compound & case & theory & remark & bond dissociation energy D_0 [eV] \\
\hline
gas-phase dissociation AlMe(NEtMe) → Al(NEtMe) + CH3 & - & B2GP-PLYP-D3(BJ)//ωB97X-D3(BJ) & not checked against measurements & 1.63 \\
SeBr$_{4}$ → SeBr$_{3}$ + Br (gas phase) & - & CCSD(T)//ωB97X-D3(BJ) & not checked against measurements & 1.20 \\
S$_{2}$F$_{2}$ → SSF + F (gas phase) & parent molecule: disulfur difluoride & ωB97M-V//ωB97X-D3(BJ) & not checked against measurements & 3.23 \\
bond scission in a free CF$_{3}$SO$_{3}$H molecule to form SO$_{2}$(OH) and CF$_{3}$ & parent molecule: trifluoromethanesulfonic acid & CCSD(T)//ωB97X-D3(BJ) & not checked against measurements & 2.95 \\
GaH(NH$_{2}$) → Ga(NH$_{2}$) + H (gas phase) & - & PBE0-D3(BJ)//ωB97X-D3(BJ) & not checked against measurements & 1.30 \\
GaBrI → GaI + Br (gas phase) & - & B2GP-PLYP-D3(BJ)//ωB97X-D3(BJ) & not checked against measurements & 1.67 \\
gas-phase dissociation InH2Et → InH2 + C2H5 & - & r2SCAN-D4//ωB97X-D3(BJ) & not checked against measurements & 2.20 \\
gas-phase dissociation TiCp → Ti + Cp & - & r2SCAN-D4//ωB97X-D3(BJ) & not checked against measurements; a ground state's spin is unsure & 4.07 \\
gas-phase dissociation SeH(vinyl) → SeH + C2H3 & - & r2SCAN-D4//ωB97X-D3(BJ) & not checked against measurements & 2.97 \\
HfH$_{2}$ → HfH + H (gas phase) & - & B2GP-PLYP-D3(BJ)//ωB97X-D3(BJ) & not checked against measurements & 2.81 \\
WH$_{2}$Cl → WH$_{2}$ + Cl (gas phase) & - & B2GP-PLYP-D3(BJ)//ωB97X-D3(BJ) & not checked against measurements & 4.53 \\
gas-phase dissociation Hf(iPr)Cl3 → HfCl3 + iPr & - & ωB97M-V//ωB97X-D3(BJ) & not checked against measurements & 3.04 \\